CoGa2GeO6 (C2/c, monoclinic) by r2SCAN+U → average net Bader charge per Co atom 1.42 e, average net Bader charge per Ga atom 1.95 e, average net Bader charge per Ge atom 2.57 e, average net Bader charge per O atom -1.31 e
Sr3P6O6N8 (P-3) by r2SCAN → average net Bader charge per Sr atom 1.70 e, average net Bader charge per P atom 3.70 e, average net Bader charge per O atom -1.58 e, average net Bader charge per N atom -2.23 e
LiCa2Pt4Ge3 (P-4m2, tetragonal) by r2SCAN → average net Bader charge per Li atom 0.85 e, average net Bader charge per Ca atom 1.45 e, average net Bader charge per Pt atom -1.12 e, average net Bader charge per Ge atom 0.24 e
K3TaO4 (Fmm2, orthorhombic) by r2SCAN → average net Bader charge per K atom 0.84 e, average net Bader charge per Ta atom 2.73 e, average net Bader charge per O atom -1.31 e